crystal, functional, remark, result
"Zr(0001) [P6₃/mmc] on Ru(101̄1) [P6₃/mmc], fit 3", r²SCAN+rVV10, -, work of separation 5.42 J/m²; shortest distance across 2.44 Å; contact potential -0.625 eV
ScVO₄(100) [I4₁/amd]/ThO₂(111) [Fm3̄m] interface, r²SCAN+rVV10 with HSE06 band edges, -, valence offset (film less substrate) -2.11 eV; conduction offset (film less substrate) -4.00 eV
P63/mmc AuSn(10-10) on Ibam SiSe2(110), r²SCAN+rVV10, -, shortest distance across 3.54 Å; interface dipole 0.311 eV
Sb₂S₃(100) [Pnma]/Sr₂B₂O₅(001) [P2₁/c] interface, r²SCAN+rVV10 with HSE06 band edges, -, valence offset (film less substrate) 1.43 eV; conduction offset (film less substrate) -2.95 eV
NaHoS₂(101̄4) [R3̄m] on MgI₂(011̄1) [P3̄m1], r²SCAN+rVV10, -, work of separation 0.506 J/m²; shortest distance across 2.52 Å; interface dipole -1.02 eV
Fm-3m Ag(100) on I41/amd Mg2NF(001), r²SCAN+rVV10, -, shortest distance across 2.43 Å; interface dipole 1.29 eV
"CuS(0001) [P6₃/mmc] on TiAl(101) [P4/mmm], fit 2", r²SCAN+rVV10, -, work of separation 3.40 J/m²; shortest distance across 2.29 Å; contact potential -0.695 eV
Fe solute in Cu, r2SCAN meta-GGA, -, slope of the stacking-fault energy 0.822 mJ/m² per at.%; stacking-fault energy of the pure metal 51.1 mJ/m²; volume added per dissolved atom 1.30 Å³
SrZrO₃(010) [Pnma]/PbZrO₃(001) [Pbam] interface, r²SCAN+rVV10 with HSE06 band edges, -, valence offset (film less substrate) -0.917 eV; conduction offset (film less substrate) 0.852 eV
KSbO₃/Ba₀.₅Pb₀.₅TiO₃ (substrate: SrTiO₃(001)), a dielectric-dependent hybrid + spin-orbit coupling, -, hole barrier from the first layer into the second -1.52 eV; computed first layer's gap 1.44 eV; computed second layer's gap 2.46 eV
Pt(001) on GeO2(100) (rutile structure), r²SCAN+rVV10, this method failed a lab check: a work of adhesion's change between two substrates, work of separation 0.600 J/m²; work of adhesion (at most twice the metal's surface energy) 0.596 J/m²; contact angle 140 degrees
AgLaOS(102) [P4/nmm]/CuGaTe₂(110) [I4̄2d] interface, r²SCAN+rVV10 with HSE06 band edges, -, valence offset (film less substrate) -0.751 eV; conduction offset (film less substrate) 0.443 eV
ZrSe₃(101) [P2₁/m] on BaNb₂O₆(021) [C222₁], r²SCAN+rVV10, -, work of separation 0.479 J/m²; shortest distance across 2.12 Å; interface dipole 1.77 eV
InGaAs (In content 12.5%)/InGaAs (In content 87.5%) (substrate: InP(001)), HSE06 + spin-orbit coupling, -, electron barrier from the first layer into the second -0.274 eV; hole barrier from the first layer into the second 0.0273 eV; computed first layer's gap 0.616 eV; computed second layer's gap 0.369 eV
P-6m2 NbN(10-12) on P4/mcc NbTe4(100), r²SCAN+rVV10, -, work of separation 2.38 J/m²; shortest distance across 2.68 Å; contact potential -0.829 eV
Zn₀.₃₇₅Cd₀.₆₂₅S₀.₄₃₇₅Te₀.₅₆₂₅/Hg₀.₆₈₇₅Zn₀.₃₁₂₅S₀.₃₇₅Te₀.₆₂₅ (substrate: ZnTe(001)), HSE06 + spin-orbit coupling, -, electron barrier from the first layer into the second -0.738 eV; hole barrier from the first layer into the second -0.356 eV; computed first layer's gap 1.45 eV; computed second layer's gap 0.358 eV